[rev-vdW-DF2] reaction Ru(CH2CHCHCH2)(PhEt)(g) + 11/2 O2(g) → Ru(s) + PhEt(g) + 4 CO2(g) + 3 H2O(g), PhEt: ethylbenzene (remark: this method missed its lab check, putting depositions too far uphill): electronic energy of reaction = -24.33 eV, Gibbs free energy change at 200 °C for gaseous reactants and products each at 1 bar = -25.19 eV, Gibbs free energy change at 300 °C for gaseous reactants and products each at 1 bar = -25.40 eV, Gibbs free energy change at 400 °C for gaseous reactants and products each at 1 bar = -25.61 eV
[RPBE//rev-vdW-DF2] reaction Ir(acac)(CO)2(g) → Ir(s) + C2H4(g) + 1/2 C2H2(g) + 4 CO(g) + H2(g), acac: acetylacetonate (remark: this method missed its lab check, putting depositions too far uphill): electronic energy of reaction = 5.19 eV, Gibbs free energy change at 200 °C for gaseous reactants and products each at 1 bar = 0.70 eV, Gibbs free energy change at 300 °C for gaseous reactants and products each at 1 bar = -0.11 eV, Gibbs free energy change at 400 °C for gaseous reactants and products each at 1 bar = -0.92 eV
[optB88-vdW//rev-vdW-DF2] reaction 6 Pt(CH2CHCH2)2(g) + 5 SiH3N(CH3)2(g) → Pt6Si5(s) + 12 CH3CHCH2(g) + 4 HN(CH3)2(g) + CH3NCH2(g) (remark: this method missed its lab check, putting depositions too far uphill): electronic energy of reaction = -16.67 eV, Gibbs free energy change at 200 °C for gaseous reactants and products each at 1 bar = -20.76 eV, Gibbs free energy change at 300 °C for gaseous reactants and products each at 1 bar = -21.78 eV, Gibbs free energy change at 400 °C for gaseous reactants and products each at 1 bar = -22.78 eV
[rev-vdW-DF2] reaction Rh(CH2CHCHCH2)Cp(g) + 9 (CH3)2NNH2(g) → Rh(s) + 9 CH3NCH2(g) + 9 HCN(g) + 29/2 H2(g) (remark: this method missed its lab check, putting depositions too far uphill): electronic energy of reaction = 15.43 eV, Gibbs free energy change at 200 °C for gaseous reactants and products each at 1 bar = -4.45 eV, Gibbs free energy change at 300 °C for gaseous reactants and products each at 1 bar = -7.71 eV, Gibbs free energy change at 400 °C for gaseous reactants and products each at 1 bar = -11.03 eV
[rev-vdW-DF2] reaction TaI₅(gas) + 13/4 SiH₂Cl₂(gas) ⟶ TaSi₂(solid) + 5/4 SiI₄(gas) + 13/2 HCl(gas) (remark: this method missed its lab check, putting depositions too far uphill): electronic energy of reaction = 3.41 eV, Gibbs free energy change at 200 °C for gaseous reactants and products each at 1 bar = 1.37 eV, Gibbs free energy change at 300 °C for gaseous reactants and products each at 1 bar = 0.97 eV, Gibbs free energy change at 400 °C for gaseous reactants and products each at 1 bar = 0.57 eV
[optB88-vdW//rev-vdW-DF2] reaction W((CH3)3CN)2(N(CH3)2)2(g) + H2(g) → W(s) + 2 CH3C(CH2)CH3(g) + 2 CH3NCH2(g) + 2 NH3(g) (remark: this method missed its lab check, putting depositions too far uphill): electronic energy of reaction = 2.95 eV, Gibbs free energy change at 200 °C for gaseous reactants and products each at 1 bar = -0.39 eV, Gibbs free energy change at 300 °C for gaseous reactants and products each at 1 bar = -1.05 eV, Gibbs free energy change at 400 °C for gaseous reactants and products each at 1 bar = -1.70 eV
[optB88-vdW//rev-vdW-DF2] the reaction Ti(C6H6)2(g) + 2/3 Si3H8(g) → TiSi2(s) + 2 C6H6(g) + 8/3 H2(g) (remark: this method missed its lab check, putting depositions too far uphill): electronic energy of reaction = -1.78 eV, Gibbs free energy change at 200 °C for gaseous reactants and products each at 1 bar = -3.39 eV, Gibbs free energy change at 300 °C for gaseous reactants and products each at 1 bar = -3.70 eV, Gibbs free energy change at 400 °C for gaseous reactants and products each at 1 bar = -4.02 eV
[optB88-vdW//rev-vdW-DF2] reaction Si2Cl6(g) → 1/2 Si(s) + 3/2 SiCl4(g) (remark: not checked against measurements): electronic energy of reaction = -0.07 eV, Gibbs free energy change at 200 °C for gaseous reactants and products each at 1 bar = -0.33 eV, Gibbs free energy change at 300 °C for gaseous reactants and products each at 1 bar = -0.38 eV, Gibbs free energy change at 400 °C for gaseous reactants and products each at 1 bar = -0.42 eV
[RPBE//rev-vdW-DF2] the reaction Co(Me-amd)2(g) + Si2H6(g) → CoSi2(s) + HMe-amd(g) + CH3NCNCH3(g) + 1/2 C2H4(g) + 3 H2(g), HMe-amd: N,N'-dimethylacetamidine, Me-amd: N,N'-dimethylacetamidinate (remark: this method missed its lab check, putting depositions too far uphill): electronic energy of reaction = -1.38 eV, Gibbs free energy change at 200 °C for gaseous reactants and products each at 1 bar = -3.45 eV, Gibbs free energy change at 300 °C for gaseous reactants and products each at 1 bar = -3.85 eV, Gibbs free energy change at 400 °C for gaseous reactants and products each at 1 bar = -4.25 eV
[r²SCAN+rVV10//rev-vdW-DF2] reaction Al3Sc(s) + Al(CH3)3(g) → Al4C3(s) + ScH2(s) + 7/2 H2(g) (remark: this method missed its lab check, putting depositions too far uphill): electronic energy of reaction = -0.65 eV, Gibbs free energy change at 200 °C for gaseous reactants and products each at 1 bar = -2.11 eV, Gibbs free energy change at 300 °C for gaseous reactants and products each at 1 bar = -2.25 eV, Gibbs free energy change at 400 °C for gaseous reactants and products each at 1 bar = -2.40 eV
[optB88-vdW//rev-vdW-DF2] reaction Ni(dmap)2(g) + 4 SiH2I2(g) → NiSi2(s) + 2 CH3N(CH3)CH2C(CH3)O(g) + 2 SiI4(g) + 5 H2(g), dmap: 1-dimethylamino-2-propoxide (remark: this method missed its lab check, putting depositions too far uphill): electronic energy of reaction = 0.00 eV, Gibbs free energy change at 200 °C for gaseous reactants and products each at 1 bar = -2.95 eV, Gibbs free energy change at 300 °C for gaseous reactants and products each at 1 bar = -3.47 eV, Gibbs free energy change at 400 °C for gaseous reactants and products each at 1 bar = -4.00 eV
[optB88-vdW//rev-vdW-DF2] reaction Al(CH3)3(g) + CoCl2(g) → CoAl(s) + 1/2 C2H6(g) + 2 CH3Cl(g) (remark: this method missed its lab check, putting depositions too far uphill): electronic energy of reaction = -2.32 eV, Gibbs free energy change at 200 °C for gaseous reactants and products each at 1 bar = -1.98 eV, Gibbs free energy change at 300 °C for gaseous reactants and products each at 1 bar = -1.93 eV, Gibbs free energy change at 400 °C for gaseous reactants and products each at 1 bar = -1.87 eV
[rev-vdW-DF2] MoF₅(g) + 5/8 Si₂H₆(g) = Mo(s) + 5/4 SiF₄(g) + 15/8 H₂(g) (remark: this method missed its lab check, putting depositions too far uphill): electronic energy of reaction = -5.89 eV, Gibbs free energy change at 200 °C for gaseous reactants and products each at 1 bar = -6.38 eV, Gibbs free energy change at 300 °C for gaseous reactants and products each at 1 bar = -6.48 eV, Gibbs free energy change at 400 °C for gaseous reactants and products each at 1 bar = -6.57 eV
[optB88-vdW//rev-vdW-DF2] reaction 2 Sc(MeCp)3(g) + Al(N(CH3)2)3(g) → Sc2Al(s) + 6 cyclo[C(CH2)CHCHCHCH](g) + 3/2 C2H2(g) + 3 HCN(g) + 9 H2(g) (remark: this method missed its lab check, putting depositions too far uphill): electronic energy of reaction = 24.80 eV, Gibbs free energy change at 200 °C for gaseous reactants and products each at 1 bar = 10.89 eV, Gibbs free energy change at 300 °C for gaseous reactants and products each at 1 bar = 8.53 eV, Gibbs free energy change at 400 °C for gaseous reactants and products each at 1 bar = 6.16 eV
[RPBE//rev-vdW-DF2] the reaction 9 CoSi2(s) + Co(tmeda)Cl2(g) → 1/2 Si3N4(s) + 10 CoSi(s) + 6 SiC(s) + 1/2 SiCl4(g) + 8 H2(g), tmeda: tetramethylethylenediamine (remark: this method missed its lab check, putting depositions too far uphill): electronic energy of reaction = -3.70 eV, Gibbs free energy change at 200 °C for gaseous reactants and products each at 1 bar = -9.15 eV, Gibbs free energy change at 300 °C for gaseous reactants and products each at 1 bar = -9.92 eV, Gibbs free energy change at 400 °C for gaseous reactants and products each at 1 bar = -10.70 eV
[RPBE//rev-vdW-DF2] reaction Ni(PF3)4(g) + Al(C2H5)3(g) → NiAl(s) + 4 PF3(g) + 3 C2H4(g) + 3/2 H2(g) (remark: this method missed its lab check, putting depositions too far uphill): electronic energy of reaction = 2.50 eV, Gibbs free energy change at 200 °C for gaseous reactants and products each at 1 bar = -2.55 eV, Gibbs free energy change at 300 °C for gaseous reactants and products each at 1 bar = -3.45 eV, Gibbs free energy change at 400 °C for gaseous reactants and products each at 1 bar = -4.35 eV